Within ωB97M-V/C-PCM//B3LYP-D4, Si-O scission in Si(CF3)(OH)2-OSiH3 by H3O⁺-mediated hydrolysis in water, modelling a low-k film or a silane-derived monolayer (3 additional explicit H₂O, etchant at 1 mol L⁻¹, associative reaction path) (remark: this method missed its lab check; probably too high, as the hydronium must stay beside the bond) is found to have a product-complex free energy at 25 °C, referenced to the free reactants of 63.9 kJ mol⁻¹.
the breaking of the Si-Ge bond in a cluster model of SiGe, Si(GeH3)(OH)2-GeH3, on reaction with HF in the aqueous phase (6 additional explicit H₂O, etchant at 1 mol L⁻¹, associative reaction path) was studied in ωB97M-V/SMD//B3LYP-D4 (remark: this method missed its lab check), where its product-complex free energy at 25 °C, referenced to the free reactants equals -95.6 kJ mol⁻¹.